DFT results

Formula, Symmetry, Theory, Result, experiment
Na3VO2(HIO6)·5H2O, P-1, r2SCAN+rVV10, energy above the convex hull 0.0 meV per atom; cohesive energy per atom 3.84 eV per atom; mass density 2.79 g/cc; spin-orbit-corrected formation energy per atom -1.339 eV per atom, -
C3H5N5O6, P-1, HSE06 hybrid DFT, computed Eg^dir 3.69 eV; computed band gap including spin-orbit coupling 3.64 eV, -
AmSn3I8, P3m1, HSE06 hybrid DFT, computed bandgap energy 1.36 eV, -
CrNi4Pt7, P-1, r2SCAN meta-GGA, 3d-projected local density of states at the Fermi level per eV per chromium atom 0.93; 3d-projected local density of states at the Fermi level per eV per nickel atom 1.21; 5d-projected local density of states at the Fermi level per eV per platinum atom 0.66, -
ordered AgTe0.5Se0.25S1.25, Amm2, r2SCAN+rVV10, elastic stiffness constant C44 9.5 GPa; elastic stiffness constant C55 6.7 GPa; elastic stiffness constant C66 0.1 GPa, -
alpha-LiAlO2, R-3m, r2SCAN shifted to the HSE06 gap, ordinary index no at 589 nm (E ⊥ c) 1.69; index of refraction for c-polarized light (589 nm) 1.67, "LiAlO2 (γ, P41212): refractive index 1.6197 (single crystal, at 633 nm, in the basal plane), refractive index 1.6014 (single crystal, at 633 nm, along c)"
CsLuHgTe3, Cmcm, r2SCAN+rVV10, mean Bader effective charge QB of Cs 0.78 e; mean Bader effective charge QB of Lu 1.84 e; mean Bader effective charge QB of Hg 0.02 e; mean Bader effective charge QB of Te -0.88 e, -
YPt2Al, P63/mmc, r2SCAN meta-GGA, reflectance dip wavelength 400 nm; reflectivity at the dip 40 %, -